DFT results

[DFT-PBEsol] Ca2Ni (space group P-1): density of states within about 0.4 eV of the Fermi level = 0.801 states/eV per atom
[SevenNet-0 (machine-learned potential)] triclinic In3Ga3PAs5 (space group P1): bulk modulus = 51 GPa
[DFT-r2SCAN] hexagonal HfTe (space group P-6m2): energy of formation = -0.77 eV per atom
[DFT-r2SCAN] monoclinic In2Ga5P7 (space group Cm), substitutional hafnium impurity at the indium site (Hf_In) (site 2 of 2), 1-in-4 replacement (remark: doubtful: the moment doesn't fit the electron count, so bands are partly filled on this k-mesh): net spin moment of the cell = 0.835 μB, largest spin moment on one atom = 0.276 μB
[MS1] hexagonal Y2Ni2Te (space group P-6m2), (11-20) slab, 8.0 Å thick film (remark: doubtful: it includes the strain energy of another functional's geometry): surface energy = 1.13 J/m²
[r2SCAN+D3(BJ)] 6R-TaSe2 (space group R3m): lattice constant a = 3.466 Å, lattice constant c = 37.86 Å [experiment: a = 3.456 Å (6R)]
[DFT-r2SCAN] rhombohedral Ba2AuP (space group R-3m), (11-20) slab, 9.3 Å thick film: electron affinity = 2.43 eV
[DFT-r2SCAN] monoclinic Ga2B3P5 (space group Cm): hole mass (harmonic mean over directions) = 0.278 m_e, median energy of the optical transitions = 5.492 eV
[r2SCAN+SOC] tetragonal TiNb2Cu (space group P4mm), neutral hydrogen in an interstitial position (H_i), supercell of 32 atoms: density of states within about 0.4 eV of the Fermi level = 0.945 states/eV per atom
[DFT-HSE06] monoclinic CaPd4Au8 (space group C2/m), neutral missing gold atom (v_Au) (10-fold site), supercell of 26 atoms: density of states within about 0.4 eV of the Fermi level = 0.241 states/eV per atom
[DFT-r2SCAN] monoclinic RhNi5Cu6 (space group P2/m): lattice constant a = 4.378 Å, lattice constant b = 5.021 Å, lattice constant c = 6.160 Å
[HISS] monoclinic Ag2HgGeS3Te (space group Cm), (010) slab, 12.0 Å thick film: ionization potential = 6.62 eV
[DFT-PBEsol] tetragonal CaCl2, (101) slab, 10.4 Å thick film (remark: doubtful: the cells may differ in a second way, such as a distortion that only some of them made, so their differences needn't come from the stated change): surface energy = 0.32 J/m²
[DFT-r2SCAN] CsK2I3 (space group I4/mmm): shear modulus (Hill average) = 5.36 GPa, Young's modulus (Hill average) = 13.83 GPa, elastic constant C11 = 17.65 GPa, elastic constant C12 = 12.07 GPa, elastic constant C13 = 2.96 GPa, elastic constant C33 = 27.05 GPa
[DFT-PBEsol] MgZn7O8 (space group I-4m2), Al substituting for Zn (site 2 of 2), 1 in 14: reflectance at 589 nm = 6.233 %, refractive index at 589 nm = 1.665, extinction coefficient at 589 nm = 0.027, refractive index at 193 nm = 2.020, extinction coefficient at 193 nm = 0.566
[sX-LDA] trigonal ordered Na0.5Li0.5BeAs (space group P-3m1), (11-20) slab, 9.5 Å thick film: ionization potential = 4.91 eV